Calculated properties

GdMnRuGe₂ (No. 119) by PBEsol -> V/N 17.0 Å³/atom
Ge₂S₂TeSe (No. 26) by rev-vdW-DF2 -> mean density of states in a window of roughly ±0.4 eV centred on EF 0.304 states/eV per atom
Ti2VSSe5 (P3m1), on the lattice of Hf2VSSe5 by TM -> mean density of states in a window of roughly ±0.2 eV centred on EF 0.404 states/eV per atom, spin polarisation near the Fermi level 57.41 %, highest spin moment of any atom 1.338 μ_B
VPSe (No. 71), +2.25% equibiaxial strain in (001) by r2SCAN -> lattice parameter a 3.448 Å, length of lattice vector b 4.827 Å, c lattice constant 11.53 Å, theoretical density 5.566 g/cm^3, average nearest-neighbor distance 2.503 Å, shortest V–X distance (X in the first shell) 2.528 Å
MnCoP (No. 189) by r2SCAN -> elastic tensor component C13 98.90 GPa, elastic tensor component C33 282.2 GPa, elastic tensor component C44 115.3 GPa, highest spin moment of any atom 3.245 μ_B, νH 0.234, polycrystalline longitudinal sound velocity 6.699 km/s
La₃YLu₂O₉ (No. 156), ε_biax = -3% in the (101̄0) plane, all other strains zero by r2SCAN -> effective mass of electrons 1.85 m₀
Au₃InSb₂ (No. 63), under uniaxial strain of +2% in the [100] direction by r2SCAN (remark: doubtful: two programs disagree under PBEsol) -> index of refraction n for 193 nm light 1.002
RbIrS₂ (No. 164) by GW (G0W0 from HSE06) -> calculated min. direct gap 2.671 eV